Computed values

GGA-PBEsol predicts that α-ditantalum carbide has a bulk elastic modulus of 272 GPa.